| Crystal | System | Method | Remark | Result |
|---|---|---|---|---|
| α-cristobalite SiO2(101) with 2.4 OSiMe3 and 2.4 OH per nm² | C atom (in a molecule with no bond to the surface; bonded to 3 H and C; C-C 1.54 Å; one of 5 alike) of intact adsorbed 2,2,6,6-tetramethyl-3,5-heptanedione (enol), coverage 0.61 per nm² | r2SCAN+rVV10 | one of several forms of this termination | interatomic distance between bonded C and H atoms 1.09 angstrom; height along the surface normal, measured from the adsorbate-free slab's topmost heavy atom 2.0 angstrom |
| (2×1)-reconstructed Si(100) surface with one Si–OH and one Si–H per dimer, all Si–OH on the same side of the row | C atom (in a molecule with no bond to the surface; bonded to H and 2 C; one of 5 alike) of intact adsorbed benzaldehyde, coverage 0.85 per nm² | r2SCAN+rVV10 | the surface is metastable, as it has a lower form; at best metastable, as a reacted form is lower | interatomic distance between bonded C and H atoms 1.08 angstrom; lower end of the C–C bond-length range 1.39 angstrom; max. C-C bond distance 1.40 angstrom; height along the surface normal, measured from the adsorbate-free slab's topmost heavy atom 2.5 angstrom |
| amorphous HfO2 with 6.7 F atoms/nm² | C atom (bonded to 3 H and C; C-C 1.53 Å) of intact adsorbed Ru(EtCp)2, coverage 0.84 per nm² | r2SCAN+rVV10 | one small patch, and a learned potential made the glass; the surface is metastable, as it has a lower form | interatomic distance between bonded C and H atoms 1.09 angstrom; height along the surface normal, measured from the adsorbate-free slab's topmost heavy atom 0.8 angstrom |
| hydroxylated α-Al2O3(0001), with 15.3 bridging OH per nm² | C atom (in a molecule with no bond to the surface; bonded to 3 H and C) of intact adsorbed BuPO3H2, coverage 0.73 per nm² | r2SCAN+rVV10 | - | interatomic distance between bonded C and H atoms 1.09 angstrom; internuclear distance of the carbon-carbon bond 1.52 angstrom; height along the surface normal, measured from the adsorbate-free slab's topmost heavy atom 7.2 angstrom |
| bare Pt(111) slab | C atom (in CH3; bonded to 3 H, and to Pt of the surface) of the adsorbed product of the step InMe3 → InMe2* + Me*, coverage 0.94 per nm² | r2SCAN+rVV10 | the program warned about the relaxation's electronic state; the product may have lower forms | interatomic distance between bonded C and H atoms 1.09 angstrom; C–Pt(surf) bond length 2.05 angstrom; height along the surface normal, measured from the adsorbate-free slab's topmost heavy atom 2.3 angstrom |
| bare Cu2O(111) surface | C atom (bonded to H, 2 C and Hf; one of 5 alike) of intact adsorbed HfCp(NMe2)3, coverage 0.81 per nm² | r2SCAN+rVV10 | another termination may be more stable; the surface is metastable, as it has a lower form; partly dissociated, with a bond stretched by over 18% | interatomic distance between bonded C and H atoms 1.08 angstrom; lower end of the C–C bond-length range 1.41 angstrom; max. C-C bond distance 1.42 angstrom; interatomic distance between bonded C and Hf atoms 2.55 angstrom; height along the surface normal, measured from the adsorbate-free slab's topmost heavy atom 3.9 angstrom |
| clean anatase TiO2(101) surface | C atom (bonded to 3 H and C; one of 2 alike) of intact adsorbed iPrOH, coverage 0.86 per nm² | r2SCAN+rVV10 | - | interatomic distance between bonded C and H atoms 1.09 angstrom; internuclear distance of the carbon-carbon bond 1.51 angstrom; height along the surface normal, measured from the adsorbate-free slab's topmost heavy atom 2.7 angstrom |
| bare Mo(110) slab | C atom (in C14H20HfO; bonded to H, 2 C and Hf, and to Mo of the surface) of reacted Hf(MeCp)2Me(OMe) (rearranged), coverage 0.65 per nm² | r2SCAN+rVV10 | other products may be lower | interatomic distance between bonded C and H atoms 1.11 angstrom; lower end of the C–C bond-length range 1.42 angstrom; max. C-C bond distance 1.43 angstrom; interatomic distance between bonded C and Hf atoms 2.55 angstrom; C–Mo(surf) bond length 2.67 angstrom; height along the surface normal, measured from the adsorbate-free slab's topmost heavy atom 2.8 angstrom |
| bare Ru(0001) | C atom (bonded to H, 2 C and Mo, and to Ru of the surface; C-C 1.43 Å, C-Mo 2.38 Å, C-surface Ru 2.49 Å) of intact adsorbed Mo(C6H6)2, coverage 0.99 per nm² | r2SCAN+rVV10 | partly dissociated, with a bond stretched by over 18%; at best metastable, as a reacted form is lower | interatomic distance between bonded C and H atoms 1.11 angstrom; height along the surface normal, measured from the adsorbate-free slab's topmost heavy atom 2.5 angstrom |
| hydroxylated monoclinic ZrO2(-111), with 4.5 bridging OH per nm² | C atom (bonded to H and 2 C; one of 3 alike) of intact adsorbed ZrCp(NMe2)3, coverage 0.75 per nm² | r2SCAN+rVV10 | partly dissociated, with a bond stretched by over 18%; a bond of the surface opens | interatomic distance between bonded C and H atoms 1.08 angstrom; lower end of the C–C bond-length range 1.40 angstrom; max. C-C bond distance 1.42 angstrom; height along the surface normal, measured from the adsorbate-free slab's topmost heavy atom 2.5 angstrom |